First-principles data

BF3 adsorbate on 4H-SiC(0001) with a complete Si–OH termination layer, non-dissociative adsorption, θ = 1.02 nm⁻² by r²SCAN+rVV10 (remark: an idealized termination) -> closest bonding distance of adsorbate B to surface O 1.63 Å, smallest H-acceptor separation among surface-donated O-H···F hydrogen bonds 1.66 Å, largest change in d(B–F) from the free to the adsorbed molecule 0.069 Å
BH3 on α-cristobalite SiO2(101) with 4.9 single silanols per nm², non-dissociative adsorption, θ = 0.61 nm⁻² by r²SCAN+rVV10 -> closest bonding distance of adsorbate B to surface O 1.65 Å, largest change in d(B–H) from the free to the adsorbed molecule 0.025 Å